Crystal  Symmetry  Case  Method  Remark  Metastable charge-state transition level (7+/6+) referenced to the VBM [eV]
monoclinic hafnium oxide  P2₁/c, no. 14  aluminum-sulfur pair (Al_Hf–S_O)  DFT (r2SCAN)  Al_Hf–S_O(+7) has rearranged away from the named sites; the host may rearrange around Al_Hf–S_O(+7); Al_Hf–S_O(+7) may not be converged; a level of Al_Hf–S_O may be missing  0.36